Relaxed structures from a DFT study of these cases:
- Sn on Ga's site with added H near the interface of amorphous HfO2 on amorphous InGaZnO4
- Sn on Ga's site near the interface of amorphous HfO2 on amorphous InGaZnO4

They can include metastable forms and reference structures, such as a clean host or a free molecule. Learned potentials proposed many of the starting structures, and made any amorphous part.

A periodic cell (Ga19HHf40In20O160SnZn20), relaxed in r2SCAN:
261
Lattice="11 0 0 0 11 0 0 0 26.3517" pbc="T T T"
O 7.88 1.094 0.081
O 6.103 8.372 0.066
O 5.231 0.092 0.421
O 4.463 5.628 0.369
In 1.755 9.26 0.374
O 3.546 8.287 0.523
Ga 0.843 4.403 0.715
O 10.299 5.515 0.807
Zn 5.246 2.039 0.942
In 9.584 2.109 0.897
O 0.191 7.903 1.33
Zn 6.982 7.444 1.543
O 7.587 9.785 1.523
O 7.157 5.356 1.673
In 1.93 1.122 1.775
In 4.927 9.58 1.797
O 0.744 2.878 1.946
In 9.667 9.557 1.892
O 0.797 10.327 1.922
O 1.83 5.491 2.036
In 3.729 6.605 2.014
Zn 7.285 0.604 2.091
O 3.641 2.328 2.095
Ga 8.974 5.417 2.171
O 8.742 7.387 2.303
O 6.433 2.329 2.508
O 9.134 3.51 2.573
O 9.283 0.769 2.654
O 5.372 7.737 2.741
O 3.343 10.707 2.683
Zn 2.939 3.89 2.898
Zn 6.191 4.195 2.941
O 2.374 8.14 2.861
Sn 0.765 6.954 3.058
O 5.863 10.83 3.416
O 4.531 4.962 3.502
Ga 1.938 9.852 3.548
Zn 4.421 1.188 3.594
O 10.232 5.688 3.634
In 0.019 3.685 3.769
Zn 8.125 2.374 3.912
O 10.109 9.205 3.951
O 1.23 0.669 4.113
O 1.899 4.07 4.536
O 7.489 5.916 4.532
In 8.894 7.546 4.531
In 10.194 0.262 4.608
In 5.607 7.06 4.713
H 0.823 7.238 4.773
Ga 6.778 10.31 4.882
O 3.513 6.765 5.022
O 6.779 3.197 5.09
O 7.093 8.555 5.061
O 10.124 2.549 5.215
O 8.149 0.585 5.252
O 3.739 1.881 5.32
O 2.322 9.572 5.354
In 3.549 4.731 5.609
Ga 7.165 4.766 5.929
In 2.061 0.664 6.085
Zn 5.406 2.128 6.113
Ga 2.923 8.037 6.161
O 5.909 0.062 6.347
O 5.523 5.514 6.371
O 9.736 7.487 6.491
O 10.998 10.653 6.499
O 4.666 8.422 6.801
Zn 0.216 8.731 6.832
Ga 10.569 3.048 6.946
Ga 7.704 0.934 7.094
O 10.982 4.768 7.436
O 8.249 4.855 7.418
O 1.691 7.489 7.4
Ga 4.83 10.104 7.503
O 0.955 1.918 7.583
O 3.135 4.485 7.631
Ga 9.644 6.081 7.62
O 6.432 2.196 7.741
Zn 5.525 6.928 7.737
O 3.121 10.774 7.743
O 9.151 2.135 7.775
Zn 1.634 5.65 8.12
O 8.441 10.547 8.063
In 10.376 0.375 8.432
O 7.173 7.227 8.698
O 0.538 9.539 8.876
In 7.754 3.433 8.952
O 5.725 10.382 9.064
Zn 1.973 2.29 9.151
Ga 4.123 4.527 9.285
O 4.468 6.418 9.276
O 10.22 6.677 9.339
In 7.527 9.157 9.269
Ga 2.325 10.005 9.262
Zn 5.46 1.372 9.45
O 3.889 2.664 9.543
O 6.052 4.449 10.033
O 3.592 8.898 9.987
O 2.334 5.415 10.123
Ga 10.854 8.338 10.114
O 2.095 0.475 10.288
O 7.134 1.935 10.307
O 10.055 0.923 10.4
O 9.003 3.959 10.581
In 6.292 6.561 10.568
Ga 3.116 7.14 10.559
O 9.223 9.029 10.629
Ga 9.594 5.687 10.789
O 1.299 2.77 10.936
O 1.358 7.905 11.093
O 6.441 8.74 11.097
Ga 4.883 9.828 11.087
O 5.003 0.656 11.3
In 8.29 0.628 11.372
Zn 0.602 0.611 11.562
In 3.339 1.833 11.563
Ga 1.665 4.415 11.647
O 8.147 6.421 11.636
Zn 6.705 3.31 11.72
O 10.961 5.219 11.92
O 4.507 6.738 11.892
O 3.467 3.918 12.118
In 9.83 3.226 12.448
In 8.544 8.436 12.578
O 0.237 9.946 12.561
O 4.183 9.401 12.766
O 7.906 2.159 12.894
Ga 4.428 5.215 12.895
Ga 1.03 8.332 12.977
O 8.02 10.491 13.037
O 6.156 4.519 13.149
O 10.755 1.556 13.196
O 2.617 1.012 13.325
O 1.988 6.693 13.447
O 10.362 7.486 13.373
Zn 5.479 8.236 13.46
O 1.161 3.918 13.588
Zn 7.736 5.779 13.714
O 7.174 7.608 13.856
O 9.366 4.596 13.992
Zn 10.265 10.716 13.97
Hf 0.202 5.726 14.131
Zn 3.268 10.322 14.148
Hf 1.414 2.125 14.467
Hf 7.406 0.968 14.628
O 4.235 5.511 14.721
O 1.828 8.862 14.736
O 5.64 2.257 15.065
Hf 2.973 7.14 15.262
O 4.692 8.22 15.308
Hf 5.656 4.236 15.398
O 8.957 10.879 15.393
O 0.657 0.321 15.515
O 8.414 2.356 15.723
O 7.33 5.205 15.682
O 6.076 10.833 15.722
O 2.867 2.62 15.841
O 1.635 5.659 15.825
O 0.07 2.798 15.924
O 10.184 6.022 15.913
O 3.338 10.736 16.05
Hf 9.185 4.265 16.195
Hf 4.517 1.263 16.525
Hf 9.989 1.161 16.573
Hf 1.307 9.749 16.717
Hf 5.833 9.036 16.759
O 7.523 8.071 16.927
O 2.396 7.864 17.132
O 10.801 8.272 17.131
O 5.367 4.272 17.328
Hf 0.596 6.421 17.442
Hf 1.772 3.366 17.478
O 10.893 4.35 17.64
O 10.489 10.618 17.829
O 5.089 7.407 17.89
O 5.858 1.471 18.029
O 8.312 4.625 17.958
Hf 6.763 6.118 18.128
Hf 9.048 8.77 18.146
O 9.338 2.001 18.299
O 3.472 2.279 18.257
O 2.259 10.283 18.348
O 2.123 5.155 18.544
O 5.114 9.927 18.513
O 7.977 10.426 18.575
O 1.027 2.004 18.67
Hf 3.55 8.51 18.995
Hf 5.229 3.218 19.14
O 8.131 7.19 19.186
Hf 9.85 3.801 19.3
O 10.609 6.134 19.314
Hf 9.682 0.449 19.645
Hf 6.33 0.264 19.746
Hf 2.557 0.858 19.685
O 5.852 5.303 19.675
O 1.677 7.785 19.691
O 9.992 8.925 19.988
O 6.856 2.504 20.157
O 4.566 1.283 20.363
Hf 1.415 5.778 20.373
O 8.65 4.797 20.525
O 0.515 0.179 20.618
O 4.281 7.613 20.631
O 2.992 9.936 20.615
O 0.443 4.052 20.723
O 9.694 2.235 20.762
O 4.163 3.842 20.757
O 8.137 0.188 20.942
Hf 9.29 6.705 20.898
Hf 0.811 9.131 21.054
O 2.273 2.01 21.39
O 6.011 9.94 21.44
Hf 4.718 5.73 21.558
Hf 7.585 3.532 21.726
O 0.191 7.024 21.754
O 7.946 7.852 21.846
Hf 0.383 2.267 21.883
O 2.581 5.952 21.981
O 6.561 5.209 22.247
Hf 4.214 9.246 22.22
Hf 4.145 2.353 22.294
Hf 7.945 9.792 22.409
O 2.084 8.702 22.632
O 10.116 9.542 22.61
O 4.031 0.266 22.818
O 9.008 5.646 22.848
O 6.191 2.439 22.863
O 5.126 7.389 23.032
O 4.185 4.302 23.167
O 8.767 2.892 23.253
O 0.6 0.834 23.466
O 0.452 3.432 23.516
Hf 7.316 6.726 23.535
Hf 1.553 6.961 23.456
O 8.564 0.103 24.062
O 7.277 8.771 24.107
O 3.283 2.173 24.306
Hf 9.71 4.453 24.372
O 4.069 9.287 24.416
Hf 10.45 10.399 24.421
O 6.156 0.324 24.532
Hf 7.343 2.014 24.562
O 0.14 6.035 24.648
O 3.003 6.336 24.682
Hf 4.153 0.25 24.839
O 5.952 5.853 24.825
Hf 1.211 2.086 24.988
O 0.654 8.619 25.003
Hf 3.982 4.326 25.126
O 8.544 6.415 25.231
Hf 4.652 7.439 25.198
O 8.213 3.661 25.561
O 5.582 3.064 25.688
Hf 7.286 10.035 25.781
O 10.742 3.312 25.903
O 10.849 0.791 25.964
O 2.232 3.749 26.015
Hf 10.19 7.258 25.959
O 9.334 9.256 25.974
O 2.413 0.373 26.08
Zn 6.773 4.8 26.227

A periodic cell (Ga19HHf40In20O160SnZn20, charge +2), relaxed in r2SCAN:
261
Lattice="11 0 0 0 11 0 0 0 26.3517" pbc="T T T"
O 7.813 0.995 0.06
In 1.762 9.39 0.131
O 6.049 8.395 0.153
O 5.192 0.057 0.463
O 4.396 5.691 0.498
Ga 0.946 4.427 0.67
O 3.402 8.277 0.726
In 9.4 2.246 0.782
Zn 5.22 1.979 0.936
O 10.567 5.746 0.879
O 0.112 8.215 1.026
O 7.716 9.684 1.576
Zn 7.119 7.667 1.683
O 7.134 5.567 1.753
In 4.806 9.58 1.833
In 9.793 9.856 1.765
In 1.966 1.094 1.889
O 0.859 10.377 1.856
Zn 7.253 0.567 2
O 1.879 5.455 2.022
O 0.963 2.978 2.063
O 3.716 2.201 2.217
In 3.643 6.651 2.233
O 6.62 2.465 2.278
Sn 0.366 6.838 2.44
O 9.012 7.352 2.523
O 9.274 0.927 2.58
Zn 5.968 4.223 2.555
O 9.133 3.678 2.703
Zn 2.875 3.837 2.785
Ga 8.672 5.496 2.838
O 5.382 7.787 2.833
O 3.254 10.502 2.923
O 1.872 7.886 3.169
O 5.887 10.932 3.357
O 4.447 4.824 3.463
Ga 1.63 9.713 3.608
Zn 4.276 1.024 3.756
Zn 7.952 2.437 3.814
In 0.003 3.679 3.766
O 10.511 5.761 3.896
O 10.34 9.404 3.885
O 1.239 0.71 4.13
O 7.799 5.975 4.525
In 10.196 0.437 4.643
O 1.902 4.314 4.677
H 1.661 5.255 4.652
In 9.139 7.803 4.663
In 5.74 7.273 4.811
Ga 6.818 10.439 4.835
O 3.628 6.735 4.933
O 7.271 8.705 5.012
O 6.744 3.268 5.112
O 8.153 0.723 5.216
O 10.255 2.592 5.286
O 3.696 1.969 5.369
O 2.1 9.464 5.445
In 3.888 4.685 5.572
Ga 7.331 4.802 5.897
In 2.033 0.656 6.13
Ga 2.98 7.976 6.088
Zn 5.401 2.153 6.159
O 5.872 0.126 6.26
O 5.746 5.695 6.275
O 10.984 10.757 6.517
O 9.937 7.58 6.55
O 4.762 8.445 6.65
Zn 0.442 8.832 6.862
Ga 10.661 3.084 7.023
Ga 7.777 1.016 7.101
O 0.122 4.801 7.437
O 8.389 4.891 7.397
O 1.837 7.421 7.388
Ga 4.878 10.117 7.451
O 1.031 1.943 7.637
O 3.383 4.498 7.558
Ga 9.797 6.117 7.627
O 6.487 2.23 7.736
O 3.156 10.733 7.708
O 9.212 2.181 7.8
Zn 5.57 6.987 7.766
O 8.477 10.581 8.009
Zn 1.816 5.597 8.093
In 10.407 0.387 8.471
O 7.227 7.27 8.683
O 0.62 9.538 8.853
In 7.811 3.475 8.964
O 5.785 10.4 8.986
Zn 2.043 2.259 9.21
Ga 4.235 4.514 9.298
O 4.53 6.429 9.26
In 7.582 9.198 9.258
Ga 2.404 9.999 9.276
O 10.281 6.692 9.354
Zn 5.52 1.357 9.46
O 3.958 2.657 9.558
O 6.122 4.474 10.017
O 3.674 8.891 9.978
O 2.425 5.372 10.09
Ga 10.915 8.348 10.11
O 2.168 0.459 10.305
O 7.187 1.951 10.302
O 10.107 0.926 10.423
Ga 3.17 7.128 10.544
O 9.067 3.966 10.583
In 6.354 6.595 10.57
O 9.283 9.053 10.604
Ga 9.658 5.693 10.799
O 1.355 2.741 10.972
O 1.426 7.902 11.078
O 6.499 8.768 11.079
Ga 4.922 9.806 11.133
O 5.067 0.63 11.299
In 8.329 0.638 11.387
Zn 0.664 0.596 11.585
In 3.416 1.823 11.598
Ga 1.723 4.399 11.647
O 8.203 6.433 11.622
Zn 6.764 3.312 11.735
O 0.031 5.215 11.913
O 4.556 6.732 11.87
O 3.52 3.912 12.126
In 9.888 3.216 12.45
In 8.6 8.437 12.564
O 0.277 9.923 12.559
O 4.223 9.376 12.795
O 7.946 2.155 12.901
Ga 4.475 5.223 12.892
Ga 1.073 8.309 12.975
O 8.075 10.483 13.04
O 6.2 4.523 13.145
O 10.783 1.532 13.201
O 2.654 0.985 13.331
O 2.028 6.671 13.448
O 10.403 7.465 13.357
Zn 5.53 8.238 13.509
O 1.188 3.895 13.588
Zn 7.778 5.776 13.718
O 7.227 7.605 13.841
O 9.4 4.586 13.983
Zn 10.283 10.695 13.966
Hf 0.236 5.704 14.131
Zn 3.286 10.295 14.166
Hf 1.438 2.101 14.465
Hf 7.434 0.956 14.635
O 4.268 5.502 14.717
O 1.853 8.836 14.741
O 5.664 2.246 15.056
Hf 2.996 7.112 15.272
O 4.713 8.2 15.329
Hf 5.681 4.222 15.395
O 8.98 10.87 15.402
O 0.674 0.299 15.521
O 8.441 2.347 15.729
O 7.352 5.193 15.681
O 6.093 10.819 15.72
O 2.888 2.606 15.835
O 1.653 5.633 15.834
O 0.106 2.785 15.928
O 10.203 6.005 15.909
O 3.354 10.713 16.066
Hf 9.191 4.259 16.198
Hf 4.522 1.253 16.505
Hf 10.013 1.151 16.581
Hf 1.304 9.715 16.707
Hf 5.84 9.036 16.772
O 7.514 8.039 16.919
O 2.401 7.836 17.137
O 10.803 8.249 17.129
O 5.382 4.274 17.329
Hf 0.598 6.399 17.44
Hf 1.76 3.342 17.463
O 10.879 4.327 17.652
O 10.465 10.591 17.839
O 5.087 7.397 17.913
O 5.842 1.463 18.025
O 8.308 4.612 17.973
Hf 6.742 6.098 18.135
Hf 9.036 8.749 18.122
O 9.33 1.988 18.305
O 3.462 2.267 18.252
O 2.238 10.239 18.351
O 5.089 9.914 18.519
O 1.021 1.956 18.637
O 2.11 5.126 18.554
O 7.948 10.393 18.559
Hf 3.542 8.482 18.992
Hf 5.2 3.209 19.13
O 8.113 7.174 19.185
Hf 9.813 3.799 19.307
O 10.588 6.1 19.323
Hf 9.641 0.433 19.633
Hf 6.288 0.243 19.723
Hf 2.545 0.832 19.651
O 5.836 5.277 19.697
O 1.666 7.749 19.68
O 9.972 8.863 19.981
O 6.827 2.499 20.141
O 4.542 1.267 20.363
Hf 1.381 5.742 20.364
O 0.477 0.162 20.615
O 8.643 4.799 20.578
O 2.978 9.908 20.605
O 0.427 4.01 20.731
O 4.263 7.587 20.66
O 9.653 2.214 20.777
O 4.135 3.828 20.773
O 8.081 0.168 20.913
Hf 9.261 6.735 20.893
Hf 0.799 9.103 21.009
O 2.251 1.974 21.361
O 5.957 9.914 21.43
Hf 4.668 5.703 21.557
Hf 7.513 3.531 21.7
Hf 0.365 2.218 21.848
O 0.169 7.02 21.75
O 7.86 7.826 21.847
O 2.553 5.912 21.984
Hf 4.162 9.204 22.226
Hf 4.091 2.327 22.284
O 6.499 5.196 22.281
Hf 7.853 9.787 22.372
O 2.079 8.676 22.59
O 10.02 9.544 22.563
O 4.007 0.197 22.822
O 6.13 2.39 22.845
O 8.947 5.687 22.908
O 5.063 7.383 23.118
O 4.157 4.28 23.209
O 8.645 2.932 23.277
Hf 1.551 6.947 23.424
O 0.594 0.823 23.46
O 0.356 3.384 23.525
Hf 7.214 6.725 23.524
O 8.472 0.15 23.975
O 7.209 8.752 24.109
O 3.195 2.102 24.239
Hf 9.695 4.411 24.309
Hf 10.349 10.442 24.322
O 6.095 0.261 24.532
Hf 7.229 1.987 24.549
O 0.083 6.03 24.558
O 3.892 9.265 24.579
O 2.952 6.34 24.741
Hf 4.107 0.257 24.822
O 0.604 8.66 24.838
O 5.884 5.811 24.908
Hf 1.185 2.079 25
Hf 4.065 4.345 25.168
O 8.461 6.371 25.314
Hf 4.57 7.417 25.335
O 5.528 2.941 25.641
O 8.239 3.579 25.671
Hf 10.155 7.321 25.786
O 9.259 9.289 25.832
Hf 7.233 9.986 25.756
O 10.746 0.838 25.939
O 10.762 3.402 25.978
O 2.304 3.688 26.012
O 2.385 0.446 26.118
Zn 7.098 5.071 26.235

A periodic cell (Ga19HHf40In20O160SnZn20, charge +2), relaxed in r2SCAN:
261
Lattice="11 0 0 0 11 0 0 0 26.3517" pbc="T T T"
O 7.834 0.981 0.071
O 6.041 8.352 0.131
In 1.799 9.339 0.124
O 4.521 5.558 0.35
O 5.191 0.055 0.461
Ga 0.93 4.31 0.715
O 3.434 8.191 0.674
In 9.449 2.182 0.826
Zn 5.257 2.002 0.979
O 10.455 5.625 1.045
O 0.269 8.04 1.052
Zn 7.073 7.583 1.643
O 7.653 9.692 1.563
O 7.14 5.441 1.733
In 4.811 9.542 1.802
In 9.751 9.704 1.805
O 0.829 10.286 1.829
In 1.927 1.047 1.873
O 1.952 5.397 1.93
Zn 7.255 0.556 2.04
O 0.874 2.89 2.035
In 3.805 6.489 2.001
O 3.703 2.154 2.212
O 6.643 2.428 2.341
Ga 8.907 5.448 2.341
O 8.909 7.39 2.374
Sn 0.557 6.755 2.499
O 9.287 0.814 2.598
O 9.218 3.612 2.669
O 5.341 7.738 2.814
Zn 2.946 3.746 2.926
Zn 6.134 4.186 2.944
O 3.218 10.439 2.869
O 2.033 7.815 3.26
O 5.847 10.867 3.369
O 4.471 4.962 3.507
Ga 1.609 9.686 3.617
Zn 4.236 0.936 3.739
In 0.085 3.724 3.829
O 10.432 5.817 3.834
Zn 8.071 2.429 3.855
O 10.393 9.277 3.885
O 1.215 0.638 4.103
H 2.795 7.197 4.322
O 7.651 6.027 4.533
In 10.177 0.381 4.61
O 1.971 4.082 4.569
In 9.098 7.654 4.571
In 5.769 7.243 4.77
Ga 6.819 10.427 4.834
O 6.688 3.33 4.997
O 7.281 8.701 4.982
O 3.441 6.902 5.078
O 8.144 0.735 5.202
O 10.187 2.59 5.254
O 3.699 1.779 5.393
O 2.051 9.455 5.474
In 3.603 4.782 5.602
Ga 7.217 4.848 5.88
In 1.997 0.64 6.125
Zn 5.384 2.183 6.098
O 5.939 0.127 6.304
O 5.565 5.694 6.25
Ga 2.978 8.16 6.391
O 9.894 7.548 6.504
O 10.933 10.764 6.508
O 4.798 8.476 6.705
Zn 0.326 8.837 6.856
Ga 10.618 3.078 6.99
Ga 7.73 1.014 7.095
O 0.036 4.8 7.449
O 8.28 4.92 7.379
Ga 4.901 10.168 7.487
O 0.993 1.943 7.625
O 3.248 4.544 7.608
Ga 9.707 6.124 7.619
O 1.784 7.499 7.567
O 6.457 2.286 7.685
O 3.124 10.634 7.689
O 9.17 2.194 7.79
Zn 5.579 6.958 7.768
O 8.446 10.597 8.026
Zn 1.688 5.63 8.181
In 10.369 0.418 8.472
O 7.221 7.274 8.69
In 7.773 3.497 8.945
O 0.558 9.583 8.861
O 5.769 10.448 9.037
Zn 2 2.292 9.197
Ga 4.174 4.548 9.311
O 4.501 6.456 9.263
O 10.249 6.698 9.342
In 7.562 9.208 9.27
Ga 2.355 9.995 9.293
Zn 5.482 1.412 9.465
O 3.92 2.682 9.544
O 6.078 4.493 10.021
O 3.651 8.916 9.997
O 2.394 5.404 10.133
Ga 10.88 8.361 10.099
O 2.138 0.484 10.286
O 7.159 1.975 10.279
O 10.073 0.96 10.43
O 9.014 3.99 10.58
In 6.327 6.608 10.581
Ga 3.147 7.159 10.56
O 9.255 9.063 10.611
Ga 9.623 5.71 10.798
O 1.334 2.768 10.969
O 1.394 7.932 11.069
O 6.471 8.78 11.08
Ga 4.907 9.845 11.129
O 5.045 0.671 11.313
In 8.289 0.661 11.376
Zn 0.635 0.618 11.579
In 3.38 1.842 11.593
O 8.177 6.457 11.63
Zn 6.747 3.345 11.72
Ga 1.699 4.418 11.676
O 10.99 5.221 11.915
O 4.536 6.751 11.881
O 3.505 3.923 12.13
In 9.852 3.233 12.445
In 8.579 8.459 12.572
O 0.251 9.943 12.553
O 4.21 9.405 12.791
O 7.917 2.177 12.889
Ga 4.46 5.234 12.893
Ga 1.048 8.328 12.97
O 8.029 10.504 13.027
O 6.19 4.547 13.148
O 10.759 1.556 13.2
O 2.614 0.996 13.32
O 2.005 6.685 13.433
O 10.381 7.485 13.363
Zn 5.512 8.259 13.498
O 1.173 3.916 13.592
Zn 7.762 5.802 13.736
O 7.209 7.63 13.853
O 9.376 4.6 13.989
Zn 10.274 10.714 13.965
Hf 0.21 5.725 14.133
Zn 3.265 10.315 14.159
Hf 1.414 2.116 14.465
Hf 7.41 0.963 14.623
O 4.25 5.507 14.719
O 1.837 8.85 14.732
O 5.645 2.25 15.044
Hf 2.982 7.125 15.258
O 4.699 8.21 15.319
Hf 5.671 4.228 15.385
O 8.959 10.872 15.388
O 0.656 0.306 15.517
O 8.418 2.351 15.724
O 7.335 5.211 15.704
O 6.078 10.824 15.715
O 2.869 2.609 15.834
O 1.637 5.653 15.819
O 0.077 2.784 15.926
O 10.187 6.012 15.916
O 3.337 10.725 16.059
Hf 9.188 4.256 16.198
Hf 4.514 1.256 16.502
Hf 9.989 1.147 16.574
Hf 1.301 9.726 16.705
Hf 5.838 9.032 16.762
O 7.518 8.046 16.915
O 2.4 7.843 17.128
O 10.805 8.253 17.127
O 5.365 4.254 17.314
Hf 0.6 6.404 17.439
Hf 1.762 3.34 17.47
O 10.886 4.33 17.644
O 10.467 10.595 17.834
O 5.09 7.391 17.893
O 5.845 1.449 18.019
O 8.312 4.6 17.974
Hf 6.758 6.098 18.106
Hf 9.041 8.748 18.124
O 3.463 2.255 18.248
O 9.332 1.986 18.306
O 2.242 10.242 18.348
O 2.12 5.126 18.542
O 5.098 9.903 18.518
O 7.959 10.396 18.565
O 1.02 1.969 18.659
Hf 3.546 8.476 18.982
Hf 5.215 3.199 19.113
O 8.126 7.162 19.169
Hf 9.831 3.794 19.304
O 10.601 6.092 19.322
Hf 9.651 0.434 19.636
Hf 6.301 0.234 19.724
Hf 2.543 0.828 19.654
O 5.846 5.273 19.667
O 1.671 7.744 19.677
O 9.986 8.851 19.978
O 6.833 2.475 20.139
O 4.546 1.249 20.358
Hf 1.404 5.737 20.361
O 0.484 0.155 20.612
O 8.655 4.785 20.571
O 4.274 7.581 20.639
O 2.973 9.899 20.608
O 4.147 3.816 20.741
O 0.444 4.007 20.727
O 9.654 2.217 20.784
O 8.1 0.154 20.926
Hf 9.278 6.72 20.881
Hf 0.807 9.096 21.018
O 2.261 1.967 21.373
O 5.971 9.909 21.439
Hf 4.707 5.691 21.526
Hf 7.546 3.496 21.697
O 0.185 7.002 21.755
O 7.886 7.822 21.834
Hf 0.373 2.226 21.854
O 2.575 5.907 21.976
O 6.545 5.185 22.244
Hf 4.168 9.201 22.215
Hf 4.123 2.307 22.259
Hf 7.871 9.769 22.383
O 2.087 8.654 22.603
O 10.046 9.534 22.567
O 4.01 0.198 22.823
O 6.161 2.371 22.852
O 9.009 5.682 22.893
O 4.184 4.26 23.148
O 5.085 7.384 23.079
O 8.675 2.923 23.29
Hf 1.552 6.92 23.424
O 0.61 0.799 23.451
O 0.377 3.377 23.528
Hf 7.296 6.689 23.522
O 8.502 0.113 24.006
O 7.273 8.713 24.134
O 3.258 2.128 24.261
Hf 10.384 10.417 24.335
Hf 9.681 4.415 24.358
O 6.12 0.242 24.537
O 3.933 9.251 24.545
Hf 7.277 1.964 24.56
O 0.128 6.002 24.65
O 2.983 6.296 24.71
Hf 4.131 0.242 24.826
O 5.953 5.803 24.815
O 0.599 8.631 24.854
Hf 1.183 2.064 24.986
Hf 4.018 4.255 25.096
Hf 4.627 7.378 25.214
O 8.526 6.282 25.316
O 5.575 2.969 25.668
O 8.241 3.548 25.685
Hf 10.161 7.289 25.84
Hf 7.248 9.974 25.78
O 10.771 0.829 25.926
O 9.303 9.252 25.911
O 10.75 3.379 25.962
O 2.284 3.646 26
O 2.394 0.399 26.097
Zn 6.853 4.85 26.253
